Task: estimate the r2SCAN meta-GGA result for the RhSrTeO6 (0001) surface [P-31c] (terminated by a half layer of Sr over 3 O).
Answer: outer atoms move out from slab middle (Sr) -0.48 Å

Task: estimate the r2SCAN+rVV10 result for the FeTe (001) surface [Cmme] (terminated by Te over 2 Fe).
Answer: outer atoms move out from slab middle (Te) 0.00 Å

Task: estimate the r2SCAN+U result for the β-RbMnCl3·2H2O (021) surface (terminated by ClH over RbMnClH2O2).
Answer: outer atoms move out from slab middle (Cl) 0.00 Å

Task: estimate the r2SCAN meta-GGA result for the Pt2Pd2Co (103) surface [I4/mmm] (terminated by a half layer of Co over Pt).
Answer: outer atoms move out from slab middle (Co) -0.30 Å

Q: What does r2SCAN+U give for the NbFeSr2O6 (110) surface [Fm-3m] (terminated by a half layer of O over Sr2FeNbO2)?
A: The outer atoms move out from slab middle (O) is -0.11 Å.

Task: estimate the r2SCAN meta-GGA result for the (20-1) surface of Ca2Fe2Si2C [C2/m] (ending in Si over Fe).
Answer: outer atoms move out from slab middle (Si) 0.05 Å

Q: What does r2SCAN meta-GGA give for the (10-10) surface of YMgGa [P-62m] (ending in Y over Ga)?
A: The outer atoms move out from slab middle (Y) is -0.14 Å.

Task: estimate the r2SCAN+rVV10 result for the IrBa8O2 (001) surface [C2/m] (terminated by O over Ba).
Answer: outer atoms move out from slab middle (O) -0.69 Å

Task: estimate the r2SCAN meta-GGA result for the 2H-GaAgO2 (21-30) surface [P63/mmc] (terminated by AgO2 over 2 Ga).
Answer: outer atoms move out from slab middle (Ag) -0.02 Å and outer atoms move out from slab middle (O) 0.01 Å

Task: estimate the r2SCAN meta-GGA result for the (10-10) surface of La3AgSiS7 [P63] (ending in S over S and La).
Answer: outer atoms move out from slab middle (S) -0.05 Å

Task: estimate the r2SCAN meta-GGA result for the (010) surface of Ca4RhAg [C2/c] (ending in 2 Ca over Ag).
Answer: outer atoms move out from slab middle (Ca) -0.06 Å

Q: What does r2SCAN meta-GGA give for the (11-20) surface of Nb2Ru [P-3m1] (ending in Nb2Ru over Nb2Ru)?
A: The outer atoms move out from slab middle (Nb) is 0.00 Å and the outer atoms move out from slab middle (Ru) is -0.21 Å.

Q: What does r2SCAN meta-GGA give for the RhSc3C4 (001) surface [Immm] (terminated by Sc over 2 C)?
A: The outer atoms move out from slab middle (Sc) is -0.12 Å.